DFT results

1. CdS [#186]: PBE+D3 hole effective mass (harmonic mean over directions) 0.314 m0 [lab value: CdS (wurtzite, zincblende): hole mass = 0.8 m_e (300 K)]
2. Mo2Se3Te [#156], +1.6% biaxial strain parallel to (0001): r2SCAN+rVV10 hole effective mass (harmonic mean over directions) 0.974 m0
3. AlB3P4 [P-43m], +1.5% uniaxial strain along [111]: LDA hole effective mass (harmonic mean over directions) 0.304 m0, elastic strain energy 2.441 meV/atom, uniaxial normal stress (compression negative) 4.177 GPa
4. SnMg2GeN4 [#7], +1.5% equibiaxial strain in (100), other strain components zero: mBJ hole effective mass (harmonic mean over directions) 0.778 m0
5. Al2GaInP4 [#115]: PW91 hole effective mass (harmonic mean over directions) 0.263 m0
6. GaInSTe [#6], +2.4% equibiaxial strain in (001), other strain components zero: PBE (remark: doubtful) hole effective mass (harmonic mean over directions) 1.415 m0
7. HfLaNO2 [#51], under 3 GPa: revTPSS hole effective mass (harmonic mean over directions) 0.575 m0
8. GeTe, sheet: PBEsol hole effective mass (harmonic mean over directions) 0.079 m0, mean 2D Young's modulus 51.42 N/m
9. SnHfO4 [#51], -4.5% biaxial strain parallel to (100): r2SCAN hole effective mass (harmonic mean over directions) 3.500 m0, elastic strain energy 62.99 meV/atom, average in-plane stress (σxx + σyy)/2 (tensile > 0) -11.59 GPa
10. Al3GaZn6O12 [#8], -2% axial strain in the [001] direction: PBE hole effective mass (harmonic mean over directions) 1.230 m0, elastic strain energy 1.750 meV/atom, uniaxial normal stress (compression negative) -2.543 GPa
11. SiO2 [P6222], -1% biaxial strain in the (10-10) plane: SCAN (remark: doubtful) hole effective mass (harmonic mean over directions) 2.430 m0
12. InSc5Y2N8 [#21]: optB86b-vdW hole effective mass (harmonic mean over directions) 0.380 m0
13. TiZrHf2S8 [#111], under 10 GPa: mBJ (remark: doubtful) hole effective mass (harmonic mean over directions) 0.643 m0
14. NbLiS3 [#161], -1.5% biaxial strain parallel to (0001): PBE hole effective mass (harmonic mean over directions) 0.707 m0, elastic strain energy 2.468 meV/atom, average in-plane stress (σxx + σyy)/2 (tensile > 0) -1.365 GPa
15. Hf2InCsO6 [#123], under 9 GPa: PBE (remark: doubtful) hole effective mass (harmonic mean over directions) 2.171 m0
16. GaInN2 [#156], -1% axial strain in the [0001] direction: revPBE hole effective mass (harmonic mean over directions) 0.206 m0
17. SnTiS4 [#156], under 1 GPa: PBE+rVV10L (remark: doubtful: the gap is so narrow that the bands may be inverted) hole effective mass (harmonic mean over directions) 0.662 m0
18. beta-MgCl2: PBEsol hole effective mass (harmonic mean over directions) 1.256 m0
19. Zn2Hg2CdS5 [#44], -1.5% biaxial strain parallel to (010): PBE+D3(BJ) hole effective mass (harmonic mean over directions) 0.248 m0
20. Ti2MgP2O10 [#14], shear strain of +2.25% between the [010] and [100] directions: PBEsol hole effective mass (harmonic mean over directions) 2.748 m0, elastic strain energy 1.330 meV/atom, τ 1.628 GPa
21. HfGeSi2O8 [#71]: PBEsol hole effective mass (harmonic mean over directions) 1.510 m0
22. Gd3LaS6 [#156]: PBE hole effective mass (harmonic mean over directions) 0.417 m0, maximum local spin moment 6.881 μ_B
23. InScN2 [#166]: rev-vdW-DF2 hole effective mass (harmonic mean over directions) 0.416 m0
24. ScSb3STe5 [#160]: PBE+D3(BJ) hole effective mass (harmonic mean over directions) 0.181 m0